dissociation of adsorbed SiH$_4$ to adsorbed SiH$_3$ and H on Ru(0001) with 2.5 preadsorbed acetylacetonate ligands per nm², 1.59 nm² cell, acac: acetylacetonate
functional: rev-vdW-DF2
remark: this method missed its lab check on clean surfaces' barriers
activation energy of the reverse reaction from the separately adsorbed products: 0.66 eV
transition-state energy referenced to the vapour-phase reactant: -2.17 eV

N-N bond scission in adsorbed N$_2$ to give 2 N* on Rh(111) precovered by 9.9 O nm⁻², 1.01 nm² surface supercell
functional: optB88-vdW//rev-vdW-DF2
remark: the same calculation in rev-vdW-DF2 missed its lab check on clean surfaces' barriers; the layer rearranges into a higher form than its reference, and a lower one may exist; the barrier may be too high, as the path starts above the reactants' lowest state; the search may have missed a lower arrangement of the layer
activation energy of the reverse reaction from the separately adsorbed products: 1.37 eV

reaction HCOOH* + Cl* → HCOO* + HCl* on Mo(110) precovered with 5.3 Cl per nm², 1.12 nm² surface supercell
functional: optB88-vdW//rev-vdW-DF2
remark: the same calculation in rev-vdW-DF2 missed its lab check on clean surfaces' barriers; an adsorbed state may be short-lived; the layer rearranges into a higher form than its reference, and a lower one may exist; only an estimate, as no saddle converged
activation energy of the reverse reaction from the separately adsorbed products: 0.38 eV

the reaction SiCl2SiCl3* → SiCl3* + SiCl2* on Si-terminated tetragonal MoSi2(112) precovered with 3.2 CH per nm², 1.24 nm² cell
functional: optB88-vdW//rev-vdW-DF2
remark: the same calculation in rev-vdW-DF2 missed its lab check on clean surfaces' barriers; the surface itself rearranges; the barrier may be too high, as the path starts above the reactants' lowest state
activation energy of the reverse reaction from the separately adsorbed products: 1.71 eV

Si$_3$H$_8$* decomposition to SiH$_3$SiH$_2$SiH$_2$* + H* over Ni/Si-terminated NiSi(111) with 2.6 atoms/nm² of predeposited silicon, 1.16 nm² surface supercell
functional: RPBE//rev-vdW-DF2
activation energy of the reverse reaction from the separately adsorbed products: 1.61 eV
transition-state energy referenced to the vapour-phase reactant: 1.09 eV

H loss from C$_2$H$_2$* to give CHC* and H* on the Al-terminated (001) facet of θ-CuAl$_2$ already covered by 13.7 O adatoms per nm², 1.46 nm² surface supercell
functional: RPBE//rev-vdW-DF2
remark: the surface itself rearranges; the layer rearranges into a lower form than its reference; the layer has a lower arrangement that the search missed; counts from the reactant's rearranged layer; may include a further rebuilding of the surface
activation energy of the reverse reaction from the separately adsorbed products: 3.01 eV

the reaction H2O* → OH* + H* on Al-terminated RuAl(100) precovered with 20.5 O per nm², 1.07 nm² cell
functional: RPBE//rev-vdW-DF2
remark: the surface itself rearranges; an adsorbed state may be short-lived; the layer rearranges into a higher form than its reference, and a lower one may exist; the layer has a lower arrangement that the search missed; the barrier may be too high, as the path starts above the reactants' lowest state; may include a further rebuilding of the surface
activation energy of the reverse reaction from the separately adsorbed products: 3.86 eV

reaction Ti(C6H6)2* → Ti(C6H6)* + C6H6* on Si-terminated C54-TiSi2(111) precovered with 17.6 Si per nm², 1.82 nm² surface supercell
functional: optB88-vdW//rev-vdW-DF2
remark: the same calculation in rev-vdW-DF2 missed its lab check on clean surfaces' barriers; the surface itself rearranges; the layer rearranges into a lower form than its reference; an adsorbed state may be short-lived; the layer is metastable; DFT didn't follow the whole path
activation energy of the reverse reaction from the separately adsorbed products: 2.32 eV

the reaction CH3CHCH2* → CH2CHCH2* + H* on Co/Si-terminated CoSi(100) precovered with 15.4 Si per nm², 1.17 nm² cell
functional: r2SCAN+rVV10//rev-vdW-DF2
remark: the same calculation in rev-vdW-DF2 missed its lab check on clean surfaces' barriers; the surface itself rearranges; the layer rearranges into a higher form than its reference, and a lower one may exist; the barrier may be too high, as the path starts above the reactants' lowest state; the slab's lower magnetic state isn't used
activation energy of the reverse reaction from the separately adsorbed products: 1.99 eV